Q: What does HISS give for V_O–H complex near the a-Al<sub>2</sub>O<sub>3</sub>/a-InGaZnO<sub>4</sub> interface (distance from interface 2 into the amorphous Al<sub>2</sub>O<sub>3</sub>: 2.0 Å) (remark: one site in one model; a metastable level in HSE06; the passivant doesn't stay bonded at the defect; includes a wider rearrangement of the stack; the same calculation in HSE06 missed its lab check)?
A: The defect level (+2/+1) above E<sub>V</sub> of a-InGaZnO<sub>4</sub> is 2.31 eV.

Q: What does HSE give for an O vacancy next to 2 substitutional N on 2 neighboring O sites, near the interface of amorphous SiO<sub>2</sub> on amorphous InGaZnO<sub>4</sub> (distance from interface 2 into the amorphous InGaZnO<sub>4</sub>: 1.2 Å) (remark: one site in one model; a metastable level; the glass itself may hold the carrier; this method missed its lab check)?
A: The defect level (-1/-2) above E<sub>V</sub> of a-InGaZnO<sub>4</sub> is 2.39 eV.